DFT results

- ordered Ta$_{0.5}$Nb$_{0.5}$Te$_{4}$ in P422: PBE lowest q = 0 optical phonon frequency ν$_{opt}$ (minus sign if imaginary) 63.72 cm-1
- Mo$_{3}$S$_{4}$SeTe in Cm: PET-OMat-S+D3(BJ) (machine-learned potential) lowest q = 0 optical phonon frequency ν$_{opt}$ (minus sign if imaginary) 105.1 cm-1
- PtPdSi2 in P21/m: PET-OMat-S (machine-learned potential) lowest q = 0 optical phonon frequency ν$_{opt}$ (minus sign if imaginary) 45.09 cm-1
- Mn2CoNi in P4/mmm: PBEsol lowest q = 0 optical phonon frequency ν$_{opt}$ (minus sign if imaginary) 195.9 cm-1
- InGaSe2 in C2/m: PET-OMat-S+D3(BJ) (machine-learned potential) lowest q = 0 optical phonon frequency ν$_{opt}$ (minus sign if imaginary) 38.44 cm-1
- HfN$_{3}$Zr$_{2}$ in P$\bar{3}$m1: PET-OMAD-S (machine-learned potential) lowest q = 0 optical phonon frequency ν$_{opt}$ (minus sign if imaginary) 122.8 cm-1
- CdNiSe$_{2}$ in R3m: PBE lowest q = 0 optical phonon frequency ν$_{opt}$ (minus sign if imaginary) 38.39 cm-1
- Co$_{2}$GeLa in R$\bar{3}$m: LDA lowest q = 0 optical phonon frequency ν$_{opt}$ (minus sign if imaginary) 80.28 cm-1
- FeMnNi in I4mm: SevenNet-l3i5 (machine-learned potential) lowest q = 0 optical phonon frequency ν$_{opt}$ (minus sign if imaginary) 196.0 cm-1
- TiBrCl in P4/nmm: PBE lowest q = 0 optical phonon frequency ν$_{opt}$ (minus sign if imaginary) -27.05 cm-1
- Co$_{4}$Fe in I4/mmm: EAM (force field) lowest q = 0 optical phonon frequency ν$_{opt}$ (minus sign if imaginary) 120.1 cm-1
- TiMoC in P3m1: PET-OMat-S (machine-learned potential) lowest q = 0 optical phonon frequency ν$_{opt}$ (minus sign if imaginary) 194.0 cm-1